Simulation summary

orthorhombic ordered Zr0.5Ti0.5H [Pmmm, no. 47], neutral titanium vacancy, 32-atom cell, from the pure elements / r2SCAN / energy of formation: 2.77 eV